DFT results

cobalt at the Σ9 (114)[1-10] symmetric tilt grain boundary in fcc iridium, substituting for Ir 0.5 Å from the boundary plane, one solute atom per 1.25 nm² by r2SCAN meta-GGA (remark: this method missed its lab check) -> dopant or impurity segregation energy, bulk Ir substitutional site as zero (negative if trapped) -0.20 eV